DFT results

When Th diffusion along the fcc Ir Σ3[11̄0](112) STGB is calculated with PBEsol (remark: the same calculation in r2SCAN missed its lab check), the energy of the substitutional Th above the most stable state of Th there is 0.09 eV and the energy of the pair of substitutional Th and a vacancy on Ir sites above the most stable state of Th there is 0.00 eV.